Computed values

| Compound | Symmetry | Theory | Remark | Formation energy [eV/atom] |
|---|---|---|---|---|
| GaPdZr | P$\bar{6}$m2 | DFT-HSE06 | - | -0.84 |
| Cs2SrMgI2Br4 | I4/mmm | MACE-MPA-0+D3(BJ) (machine-learned potential) | - | -2.00 |
| Ge$_{4}$MoV | Cmmm | SevenNet-0 (machine-learned potential) | - | -0.15 |
| GaMg$_{2}$N$_{4}$Sb | Pmn2$_{1}$ | r2SCAN+D3(BJ) | doubtful: it includes the strain energy of another functional's geometry | -0.61 |
| Ag$_{2}$At$_{6}$InLi$_{3}$ | P31m | DFT-HSE06 | - | -0.99 |
| V2W | P-3m1 | RPA@r2SCAN | - | -0.05 |
| CGe$_{3}$Si$_{3}$Sn | Amm2 | mBEEF | - | 0.47 |
| Cd$_{4}$Mg$_{2}$SeTe$_{5}$ | P3m1 | PBEsol+SOC | doubtful: it includes the strain energy of another functional's geometry | -0.54 |
| VNi5 | P-62m | RPA@PBEsol | doubtful: it includes the strain energy of another functional's geometry | -0.11 |
| Al$_{4}$AsP$_{3}$ | R3m | r2SCAN+D3(BJ) | doubtful: it includes the strain energy of another functional's geometry | -0.69 |
| Ba$_{2}$Pd$_{6}$Sn$_{3}$Sr | C2/m | DFT-r2SCAN | - | -0.73 |
| YCu3Al2 | P6/mmm | DFT-r2SCAN | - | -0.39 |
| AgCu$_{2}$Rh | Pmm2 | mBEEF | - | 0.20 |
| Sc4GeO8 | C2/m | DFT (LDA) | doubtful: it includes the strain energy of another functional's geometry | -3.45 |
| Co$_{4}$Fe | R$\bar{3}$m | PET-OMat-S (machine-learned potential) | - | 0.03 |
| Be$_{2}$CdTe$_{5}$Zn$_{2}$ | I$\bar{4}$m2 | PET-MAD-S 1.6 (machine-learned potential) | - | -0.51 |